DFT results

- amorphous ternary oxide containing indium and gallium in a mole ratio of 1 to 2, O atom (bonded to 2 Ga at 1.79 to 1.80 Å), defect-free, quenched sample 8: r2SCAN with semicore states (remark: such values missed their lab check; a learned potential made the glass; the sign means little, as η is near 1) quadrupole coupling C_Q of ¹⁷O 4.69 MHz
- amorphous oxide with a metal composition of In:Ga:Zn = 3:2:1, O atom (bonded to 1 Ga and 3 Zn; 3.34 Å from the defect) at an O vacancy (charge +2; the missing O was bonded to 1 In and 2 Ga; nearest metals Ga at 1.7 Å, In at 2.3 Å, Ga at 2.9 Å, Ga at 3.0 Å and In at 3.5 Å): HSE06 on r2SCAN geometries (remark: such values missed their lab check; a learned potential made the glass) quadrupole coupling C_Q of ¹⁷O 3.87 MHz
- amorphous ternary oxide containing indium and gallium in a mole ratio of 2 to 1, O atom (bonded to 3 In and 1 Ga at 1.93 to 2.26 Å), defect-free, quenched sample 4: LAK on r2SCAN geometries (remark: such values missed their lab check; a learned potential made the glass) quadrupole coupling C_Q of ¹⁷O -2.22 MHz